Calculated properties

According to LAK on r²SCAN geometries, the O atom (of those within 4 Å) whose 1s level changes most at an O vacancy holding one H (charge +1) in amorphous 1:3:6 indium-gallium-zinc oxide (remark: such values missed their lab check; a learned potential made the glass; some sites include a lasting rearrangement of the glass) has a mean magnitude of the ¹⁷O quadrupolar coupling constant C_Q over the 8 sites coordinated by 1 Ga and 3 Zn of 3.05 MHz and a size of the quadrupole coupling C_Q of ¹⁷O, mean over the 3 sites where it's bonded to 1 In, 1 Ga and 2 Zn of 2.34 MHz.